{"compound": "Lu-Ag compound LuAg2", "space_group": "I4/mmm, #139", "method": "DFT-PBEsol", "bulk elastic modulus [GPa]": 97}